* tungstenite (WS2) (P63/mmc), (Ta(W)–V(W)) defect complex, 2H polytype, at the measured lattice, charge -1, atom: Ta with 6 S at 2.40 to 2.46 Å and 1 W at 3.05 Å, part of the defect: PBEsol ΔSCF on r²SCAN geometries (remark: such values missed their lab check, which had only other elements; the frozen core may make Ta's shifts 10 to 20% too large) core-level Ta 4f binding-energy shift (relative to Ta on W's site at charge -1) 0.31 eV